Simulation summary

Mg3 O5 Zn2 in No. 12, (100) slab, 8.6 Å slab by SevenNet-l3i5 (machine-learned potential) → E_surf 2.18 J m⁻²